Computed values

Within PBEsol, Σ3 [1-10]((77-5)/(-1 -1 11)) asymmetric tilt GB of fcc Ir (remark: the same calculation in r2SCAN missed its lab check) is found to have a grain-boundary energy, γ_GB of 1.597 J/m2.
the Σ43 (556)[1-10] symmetric tilt grain boundary in bcc Nb was studied in PBEsol (remark: the same calculation in r2SCAN missed its lab check; a lower structure may exist), where its grain-boundary energy, γ_GB equals 1.379 J/m2.
Within r2SCAN, hcp-Hf symmetric tilt GB, GB plane (11-24), tilt axis [1-100] (remark: this method missed its lab check; a lower structure may exist; may depend on the cell's size; the boundary is a wide layer) is found to have a grain-boundary energy, γ_GB of 0.622 J/m2 and a boundary excess volume V_xs per unit area of 0.14 Å.
Within PBEsol, the Σ3 (111)[1-10] symmetric tilt grain boundary in bcc Ta (remark: the same calculation in r2SCAN missed its lab check; a lower structure may exist; may depend on the cell's size) is found to have a grain-boundary energy, γ_GB of 1.406 J/m2.
Within RPBE, the Σ5 (310)[001] symmetric tilt grain boundary in rock-salt HfN (remark: not checked against measurements; a lower structure may exist) is found to have a grain-boundary energy, γ_GB of 1.474 J/m2.
the Σ11 (554)/(-1-18)[1-10] asymmetric tilt grain boundary in fcc Cu was studied in r2SCAN (remark: this method missed its lab check; may depend on the cell's size), where its grain-boundary energy γ_GB equals 0.67 J/m2 and its V_xs/A equals 0.15 Å.
the Σ13 (320)[001] symmetric tilt grain boundary in diamond-cubic Si was studied in HSE06 (remark: not checked against measurements), where its grain-boundary energy, γ_GB equals 0.641 J/m2.
the Σ17 (410)[001] symmetric tilt grain boundary in rutile SnO2 was studied in r2SCAN (remark: not checked against measurements; a lower structure may exist; may depend on the cell's size), where its grain-boundary energy, γ_GB equals 1.621 J/m2 and its boundary excess volume V_xs per unit area equals 0.31 Å.
Within RPBE, the Σ99 (7 7 10)[1-10] symmetric tilt grain boundary in bcc W (remark: the same calculation in r2SCAN missed its lab check) is found to have a grain-boundary energy, γ_GB of 2.269 J/m2.
Within r2SCAN, the asymmetric 65° grain boundary (5 -2 11)/(-6 -1 9) in D022 Al3Ti (remark: not checked against measurements) is found to have a grain-boundary energy γ_GB of 1.28 J/m2.
the Σ5 (430)/(100)[001] asymmetric tilt grain boundary in CsCl-type RhAl was studied in PBEsol (remark: not checked against measurements), where its grain-boundary energy, γ_GB equals 1.656 J/m2.
Within r2SCAN, the Σ77 (645)[11-2] symmetric tilt grain boundary in CsCl-type RuAl (remark: not checked against measurements) is found to have a grain-boundary energy γ_GB of 1.536 J/m2 and a V_xs/A of 0.31 Å.